Simulation summary

Task: estimate the r²SCAN with HSE06 band edges result for Sc on Ni's site in Ni2Sc2O7 (Fd-3m) (in equilibrium with the phases into which the crystal would decompose) (remark: further charges may be stable).
Answer: E_f(q = 0, EF = E_VBM) 3.27 eV and E_f(q = -1, EF = E_VBM) 3.55 eV

Q: What does r²SCAN with HSE06 band edges give for a silver-on-niobium antisite defect in Nb3AgO8 (Ibam) (crystallographic position 8j, x/a = 0.24, y/b = 0.23, z/c = 0)?
A: The number of unpaired electrons in the +1 charge state is 1, the number of unpaired electrons in the 0 charge state is 2, the number of unpaired electrons in the -1 charge state is 1, the number of unpaired electrons in the -2 charge state is 0.00, the number of unpaired electrons in the -3 charge state is 1 and the number of unpaired electrons in the -4 charge state is 0.00.

Task: estimate the DFT-r2SCAN result for the (10-10) IrFeZnO6 surface (P-31c) (top layer FeO2 (out of FeIrO4), then IrO2 (out of FeIrO4) and Zn2O4).
Answer: magnetization integrated within the sphere around each topmost Fe atom 2.76 Bohr magnetons and magnetization integrated within the sphere around each topmost Ir atom 0.84 Bohr magnetons

Task: estimate the r²SCAN with HSE06 band edges result for a nickel-for-sodium substitution in Na3BP2 (P2_1/c) (Wyckoff 4e, x = 0.26, y = 0.71, z = 0.18).
Answer: number of unpaired electrons in the +1 charge state 2, number of unpaired electrons in the 0 charge state 1 and number of unpaired electrons in the -1 charge state 0.00